Crystal & Space group & System & Method & Remark & Result \\
\hline
aminated monoclinic HfO2(001), with 3.8 bridging NH2 and 3.8 bridging OH per nm² & - & surface O atom (bonded to 2 Hf, and to Hf of the adsorbate; accepting an H bond from O; 0.4 Å below the adsorbate-free surface's top heavy atom) beside the adsorbed product of the step N-H* + Hf(NMe2)4 → N-Hf(NMe2)3* + HNMe2, coverage 0.95 per nm² & PBEsol ΔSCF on r²SCAN+rVV10 geometries & its lab check passed, but had no case like this; the surface is metastable, as it has a lower form; the product may have lower forms & oxygen 1s ionisation energy referred to the adsorbate-free surface's vacuum level after calibration against a single measured line 534.69 eV; oxygen 1s core-electron binding energy shift (ΔCEBE) from the same level in the substrate -0.12 eV \\
F on O's site in amorphous Ga-Zn oxide (Ga:Zn = 1:2) & - & at an O site originally bonded to Zn at 1.95 Å, Zn at 1.97 Å, Zn at 2.00 Å, Zn at 2.02 Å & DFT (r2SCAN) & a learned potential made the glass; not checked against measurements; one site in one model; in a larger cell the conduction band may take its electrons; includes a lasting rearrangement of the glass & (+/-) CTL below the CBM -0.91 eV \\
aqueous-phase Ge–Si bond scission by OH⁻ in the Ge(OSiH3)3-SiH3 model cluster for SiGe under native oxide & - & 3 further explicit waters, etchant at 1 mol/L, associative path & PBE0-D3(BJ)/SMD//B3LYP-D4 & this method missed its lab check; in ωB97M-V/SMD it lies below a neighboring minimum, so is no barrier from that side & ΔG_TS1 referenced to the separate reactants (Ge–O bond making and H transfer, T = 25 °C) 39.1 kJ/mol \\
gas-phase ion-pair formation e⁻ + GeMe3(OAc) → GeMe3⁺ + OAc⁻ + e⁻ & - & - & B2GP-PLYP-D3(BJ)//ωB97X-D3(BJ) & not checked against measurements & minimum energy thermochemically required for the reaction at 0 K 7.56 eV \\
S substituting for Al at the Σ11 (113)[1-10] symmetric tilt grain boundary in L12 Al3Sc & - & 1.81 solute atoms per nm² & PBEsol + Landauer transport & the same calculation in r2SCAN missed its lab check on pure metals' clean boundaries; may not be converged & change in specific resistance relative to the clean grain boundary 0.020 fΩ m²; resistance–area product (RA) 1.74 fΩ m²; mean probability of electron backscattering at the interface 50.0 %; area-normalized Landauer conductance 0.2876 ×10¹⁵ S/m² \\
gas-phase dissociative electron attachment e⁻ + InMe2(NHtBu) → InMe2⁻ + NHtBu & - & - & B2GP-PLYP-D3(BJ)//ωB97X-D3(BJ) & not checked against measurements & minimum energy thermochemically required for the reaction at 0 K 1.81 eV \\
gas-phase reaction WF6(NMe3) → WF6 + NMe3 & - & - & ωB97M-V//PBE0-D3(BJ) & this method missed its lab check & bond-breaking enthalpy at 298 K 47.3 kJ/mol; Gibbs free energy change of the reaction at 298 K and 1 bar -5 kJ/mol; Gibbs free energy change of the reaction at 500 K and 1 bar -41 kJ/mol; Gibbs free energy change of the reaction at 700 K and 1 bar -76 kJ/mol \\
the aqueous cleavage of the Si-Cl bond of Si(SiH3)3-Cl (a cluster model of silicon after a halogen's etch) by F⁻ & - & 3 further explicit waters, etchant at 1 mol/L, associative path & LC-ωPBE-D3(BJ)/SMD//B3LYP-D4 & this method missed its lab check; the change with temperature is unreliable; rough, as its top isn't a saddle & log₁₀(k_TST/s⁻¹) per bond (80 °C, [etchant] = 1 M) 5.9 \\
3C-SiC & F-43m & vacancy of C next to interstitial H, in its lowest form at each charge & DD-r²SCAN & not checked against measurements & (+/0) CTL above the VBM 2.18 eV; pressure dependence of the (+1/0) level above E_V, d(E_T − E_V)/dP 3 meV/GPa; linear pressure coefficient of E_CBM − ε(+1/0) -4 meV/GPa \\
CoOCp adsorbed on Co(0001) & - & - & rev-vdW-DF2 & - & shortest adsorbate-surface Co-Co bond length 2.39 Å; shortest O–Co bond length between adsorbate and surface 1.90 Å; maximum Co–C bond distance in the adsorbate 2.07 Å; C-C bond length of the adsorbed species 1.43 Å; Co–O bond length in the adsorbate 1.82 Å \\
Si(001)-2×1 surface without adsorbates & - & band of the antisymmetric Si-H stretch of SiH2 bonded to Si (mixed with the Si-H stretch of SiH2 bonded to Ge and Si; one mode per cell) at the reacting site after the step Si2H6(g) → Si2H5* + H* (at the two atoms of one dimer (bare Si and bare Ge)), 2.4 nm² cell & DFT (PBEsol) & the product may have lower forms & harmonic vibrational wavenumber ν̃ 2136 cm^-1 \\
bare Au(111) & - & ordered monolayer of the thiol C10H5F17S (R-SH → RS* + ½ H2, R = 1H,1H,2H,2H-perfluorodecyl), 3.43 molecules per nm², 1 per cell & rev-vdW-DF2 & not checked against measurements; without the metal adatoms that real thiolates bind; without the herringbone reconstruction & grafting energy per molecule from the vapour onto the ungrafted surface (favourable when negative) -1.22 eV; area-normalised energy of reaction between the uncoated substrate and the vapour (negative when exothermic) -4.2 eV/nm² \\
splitting of RhH(CO)4* into co-products RhH(CO)3* and CO* on the (111) face of rhodium & - & - & harmonic transition-state theory on r²SCAN+rVV10//rev-vdW-DF2 & the same calculation in rev-vdW-DF2 missed its lab check on barriers; a bond is so stretched that an adsorbate may be little more than its pieces; the barrier may be far too high, as the path may not begin at the reactant's lowest pose; it probably has a faster way to split; the slab's lower magnetic state isn't used & log10 of the forward rate constant in s⁻¹ at 200 °C 9.3; log10 of the forward rate constant in s⁻¹ at 300 °C 9.9; log10 of the forward rate constant in s⁻¹ at 400 °C 10.2 \\
the gas-phase silylation SnCl2 + Si2H6 → Sn(SiH3)Cl + SiH3Cl & - & - & ωB97M-V//ωB97X-D3(BJ) & not checked against measurements & activation enthalpy at 298 K relative to the separated reactants on the singlet surface 113.9 kJ/mol \\
reaction Ti(CH3CH(CH3)O)4(g) + 5 AlH3(N(CH3)3)(g) → TiAl(s) + 4 AlH2(CH3CH(CH3)O)(g) + 5 N(CH3)3(g) + 7/2 H2(g) & - & - & RPBE//rev-vdW-DF2 & this method missed its lab check, putting depositions too far uphill & electronic energy change of the reaction, ΔE 2.40 eV; free energy of reaction, ΔG_r, at 200 °C and a partial pressure of 1 bar for each gas -2.52 eV; free energy of reaction, ΔG_r, at 300 °C and a partial pressure of 1 bar for each gas -3.44 eV; free energy of reaction, ΔG_r, at 400 °C and a partial pressure of 1 bar for each gas -4.37 eV \\
amorphous In-Ga-Zn-O (In:Ga:Zn = 2:1:1) & - & Zn atom (neighbours O at 1.94, 2.00 and 2.09 Å; H at 1.54 Å; nearest metal Ga at 3.03 Å; 1.54 Å from the defect) at interstitial H (charge -1; as H on metal; nearest metals Zn at 1.5 Å, Ga at 2.1 Å, In at 2.6 Å, In at 3.2 Å and Ga at 3.5 Å) & LAK on r²SCAN geometries & such values missed their lab check; a learned potential made the glass; usually not the lowest form at this charge & nuclear quadrupole coupling constant C_Q of ⁶⁷Zn 31.5 MHz; asymmetry η_Q of the quadrupole coupling tensor 0.78 \\
Ta4N3 & I4/mmm, no. 139 & substitutional Ni on the N site, an ordered alloy, the lowest of the inequivalent sites, rich limits set by the pure elements or spontaneous vacancies, ignoring other compounds & PBEsol on r²SCAN geometries & not checked against measurements & solution energy of Ni under Ta-rich conditions, relative to bulk Ni 2.70 eV; solution energy of Ni under N-rich conditions, relative to bulk Ni 4.04 eV \\
O atom loss from gaseous V(O)H2 to form VH2 & - & - & PBE0-D3(BJ)//ωB97X-D3(BJ) & not checked against measurements & bond cleavage energy at 0 K 6.02 eV \\
the aqueous cleavage of the Si-N bond of Si(OH)3-NHSiH3 (a cluster model of silicon nitride) by HF2⁻ with NH4⁺ & - & 3 further explicit waters, etchant at 1 mol/L, its parts already together, an alternative to the lowest path found, associative path & ωB97M-V/C-PCM//B3LYP-D4 & this method missed its lab check; ωB97M-V's Si-N barriers are far below those from measured etch rates & ΔG‡ at 25 °C (maximum rise in G from the reactants or any prior minimum) 64.1 kJ/mol \\
solid-to-gas transition of Os3(CO)12 & - & molecular crystal, space group P21/c, 4 formula units per primitive cell & r²SCAN-D4//rev-vdW-DF2 & the same calculation in rev-vdW-DF2 missed its lab check on differences between like compounds & static-lattice sublimation energy 125.8 kJ/mol; latent heat of sublimation at 298 K 120.0 kJ/mol; change in D4 dispersion energy on sublimation (static, gas minus crystal) 83.0 kJ/mol \\
bare a-InGaZnO4 & - & Cl atom (bonded to In) of intact adsorbed InCl3, coverage 0.86 per nm² & r²SCAN ΔSCF on r²SCAN+rVV10 geometries & not checked against measurements; one small patch, and a learned potential made the glass & Cl 2p3/2 binding energy shift relative to Cl bonded to In in gas-phase InCl3 -1.76 eV; initial-state contribution to the Cl 2p3/2 core-level shift relative to Cl bonded to In in gas-phase InCl3 -0.65 eV; core-hole screening part of the Cl 2p3/2 CLS relative to Cl bonded to In in an isolated InCl3 molecule -1.11 eV \\
Zr2Si & I4/mcm & Si on Zr's site paired with one Zr vacancy & RPBE & not checked against measurements; its lowest form is Si vacancy plus 2 × Si on Zr's site & binding energy of the complex (Si vacancy and 2 × Si on Zr's site, energy released on pairing) 1.62 eV \\
the reaction Al(acac)(CH3)* → Al(CH3)* + acac* on Ru(10-15) & - & acac: acetylacetonate & rev-vdW-DF2 & the saddle is mainly another motion than the bond's breaking & length of the breaking Al-O bond in the transition state 1.97 Å; magnitude of the imaginary vibrational wavenumber at the saddle point, slab kept rigid 71 cm^-1; net atomic Bader charges summed over the adsorbate in the transition state 0.18 e; ZPE difference between transition state and initial state -0.01 eV \\
molybdenite (moly disulfide) & P63/mmc, no. 194 & P–vacancy defect pair (P_S–V_S), 2H polytype, at the measured lattice, charge -1, atom: Mo with 4 S at 2.37 to 2.39 Å and 1 P at 2.40 Å, 2.4 Å from the defect & HSE06 ΔSCF on r²SCAN geometries & such values missed their lab check, which had only other elements & E_B(Mo 3d) − E_B(Mo 3d, perfect crystal) -0.79 eV \\